Calculated properties

Co2Ir [Cm], (001) surface, ending in Co over Ir and Co by r²SCAN => WF 5.1 eV
Sr$_3$AuSn$_3$ [#12], (0 0 1)-oriented surface, outermost layer SrAu, subsurface Sn by r²SCAN => WF 2.9 eV
Y$_3$Ir$_2$Ge$_3$ [#63], (0 1 0)-oriented surface, outermost layer 2 Y, subsurface 2 Ge by r²SCAN => WF 3.0 eV
Ti [#191], (10-10)-oriented surface, outermost layer a half-occupied layer of Ti, subsurface Ti by r²SCAN => WF 4.0 eV; vs experimental value: Ti (P63/mmc): work function = 4.16 eV (thermionic)
Pd$_5$In$_3$ [#55], (2 0 1)-oriented surface, outermost layer Pd$_2$In, subsurface PdIn by r²SCAN => WF 4.6 eV
Ba$_2$Pd$_4$AgSb$_3$ [#115], (1 1 2)-oriented surface, outermost layer PdSb, subsurface Ba$_2$Pd$_2$AgSb by r²SCAN => WF 3.6 eV
YCr4Al8 [I4/mmm], (101) surface, ending in half a plane of Al over YCr2Al2 by r²SCAN => WF 4.0 eV
YIr$_6$Ge$_3$Si [#187], (10-10)-oriented surface, outermost layer 2 Ge, subsurface Ir by r²SCAN => WF 4.8 eV